Simulation summary

Compound, Case, Theory, Remark, Result
"NH2/NH-terminated β-Si3N4(0001) (6.0 NH2/nm², 6.0 NH/nm²)", "etch step (*N)SiF3 + HCl(g) + NH3(g) → *NH + NH3(g) + SiClF3(g) (HCl breaking the last Si-N back bond, with NH3 as the proton's relay; once the site has reacted with 2 HF), 1.50 nm² supercell", HSE06-D3(BJ)//r²SCAN+rVV10, not checked against measurements; a proton is already shared or passed in the adsorbed state, simultaneous adsorption energy of both reactant molecules (below zero when bound) -1.79 eV
"amorphous SiO2 surface with OSiMe3 and OH coverages of 2.1 and 2.1 nm⁻², respectively", "etch step (*O)3Si(OH) + HF(g) + HF(g) → (*O)2SiF(OH) + *OH + HF(g) (HF breaking the Si-O back bond, with a second HF as the proton's relay), reaction site: Si, initial bonds to O: 1.60, 1.61, 1.62 and 1.65 Å, bond broken: 1.60 Å, cell area: 1.45 nm²", HSE06-D3(BJ)//r²SCAN+rVV10 with a ωB97M-V cluster correction, not checked against measurements; one patch of a glass that a learned potential made; one site of one small amorphous model, simultaneous adsorption energy of both reactant molecules (below zero when bound) -0.98 eV; reaction energy from separated reactants to separated products 0.49 eV; reaction energy from separated reactants to adsorbed products 0.10 eV
Ge(111) with a single hydrogen atom chemisorbed on each first-layer germanium atom, "etch step (*Ge)GeHCl2 + HF(g) + H2O(g) → *GeH + GeHCl2F(g) + H2O(g) (HF breaking the last Ge-Ge back bond, with H2O as the proton's relay), 1.25 nm² supercell", HSE06-D3(BJ)//r²SCAN+rVV10 with a ωB97M-V cluster correction, not checked against measurements, simultaneous adsorption energy of both reactant molecules (below zero when bound) -0.74 eV; reaction energy from separated reactants to separated products 0.33 eV; reaction energy from separated reactants to adsorbed products -0.22 eV; ΔE_des for removal of both gas-phase products 0.55 eV